First-principles data

rev-vdW-DF2 run on CH3O on the Ru(0001) surface at a p-cymene precoverage of 0.6 molecules nm⁻², 1.59 nm² cell, cymene: p-cymene (remark: this method missed its lab check on clean surfaces) finished: formation energy w.r.t. CH4(g) + H2O(g) + H2(g) = 0.42 eV